| crystal | space group | case | theory | result |
|---|---|---|---|---|
| ordered In₀.₈₇₅Ga₀.₁₂₅P₀.₆₂₅Sb₀.₃₇₅ | R3m | under biaxial strain of +1.5% in the (0001) plane | HSE06 | energy difference ΔE with respect to the unstrained lattice 4.838 meV/atom; avg. in-plane stress (+ = tension) 1.785 GPa |
| monoclinic BiBaO₃ | C2/m | +3.6% shear, axes [010] and [100] | PET-OMAD-S (machine-learned potential) | energy difference ΔE with respect to the unstrained lattice 2.491 meV/atom; tangential stress 1.069 GPa |